First-principles data

reconstructed, initially unterminated m-HfO₂(001) with 2 F substituting for each O (2.8 per nm²), recoil ejection of Hf from the surface, kick along the outward normal to the Hf atom, which has 4 Hf-O and 2 Hf-F bonds to the surface and lies 1.21 Å below the highest atom, 1.06 nm² cell at 0 K, one trajectory after a recoil of 17.24 eV, the departing fragment being the kicked atoms with any ligands that hung on them, less any that have broken away / r2SCAN molecular dynamics / Δz of the departing fragment at 13.74 fs: 0.58 Å / Δz of the departing fragment at 25.52 fs: 1.02 Å / Δz of the departing fragment at 41.54 fs: 1.55 Å / Δz of the departing fragment at 58.96 fs: 2.04 Å / Δz of the departing fragment at 79.94 fs: 2.51 Å / Δz of the departing fragment at 109.33 fs: 3.02 Å